Calculated properties

| Crystal | System | Method | Remark | Result |
|---|---|---|---|---|
| decomposition of surface-bound CH2C(O)CHCO to surface-bound CHC(O)CHCO and hydrogen adatom on Ru(10-11) | - | rev-vdW-DF2 | not checked against measurements | energy change of the surface reaction, each species adsorbed on its own 0.14 eV |
| amorphous HfO2 with 6.7 OH per nm² | reaction [C6H6N]* + HfI4 → I* + [C6H6N]HfI3 at a full inhibitor layer of aniline (bound by aniline + OH* → C6H6N* + H2O; 4.2 per nm²), 1.19 nm² cell | HSE06-D3(BJ)//r2SCAN+rVV10 | not checked against measurements; one patch of a glass that a learned potential made | final-state energy with products adsorbed, relative to reactants at infinite separation -0.87 eV; energy of the separated products relative to the separated reactants 0.27 eV |